DFT results

TaNiB (tantalum nickel boride) (space group No. 59) by r²SCAN -> modulus of elasticity in shear 162 GPa, Young modulus 409 GPa
corundum-type dirhodium trioxide by r²SCAN -> modulus of elasticity in shear 112.4 GPa, Young modulus 293 GPa
ZrCrSi (zirconium chromium silicide) (space group No. 189), spin-restricted by r²SCAN -> modulus of elasticity in shear 83 GPa, Young modulus 215 GPa
V4Mn4C (space group P4/mmm) by r²SCAN -> modulus of elasticity in shear 103 GPa, Young modulus 240 GPa
tainiolite-1M (KLiMg2Si4O10F2) by r²SCAN+rVV10 -> modulus of elasticity in shear 33.5 GPa, Young modulus 87.7 GPa
Ba2NiSeO6 (space group R-3m) by r²SCAN+U -> modulus of elasticity in shear 51 GPa, Young modulus 132 GPa
Sc-Hf-Mn-Co compound ScHfMn3Co (space group No. 8) by r²SCAN -> modulus of elasticity in shear 76 GPa, Young modulus 181 GPa
Cr3Pt4Ga (space group Cmmm) by r²SCAN -> modulus of elasticity in shear 97 GPa, Young modulus 250 GPa